DFT results

| Compound | Space group | Method | Electrical resistivity due to phonon scattering at 300 K along the least resistive direction [μΩ-cm] | Maximum-to-minimum directional resistivity ratio | Resistivity of a square wire of width 8 nm at 300 K [μΩ-cm] |
|---|---|---|---|---|---|
| tetragonal yttrium dicarbide | I4/mmm, tetragonal | PBEsol | 9.26 | 1.70 | 17.2 |